First-principles data

| compound | case | theory | remark | mean length of the stretching bonds [Å] |
|---|---|---|---|---|
| hydroxylated α-cristobalite SiO<sub>2</sub>(101) (single silanols, 4.9 OH/nm²) | band of the symmetric N-C stretch of CH3 bonded to N (mixed with the rock of CH3 bonded to N; 3 modes per cell) at the reacting site after the step B-O-H* + Hf(NMe2)4 → B-O-Hf(NMe2)3* + HNMe2 (earlier: BCl3 binds at O-H and loses Cl as HCl, then H2O replaces the grafted group's Cl with OH, releasing HCl (twice)), cell area 1.6 nm² | rev-vdW-DF2 | the product may have lower forms | 1.456 |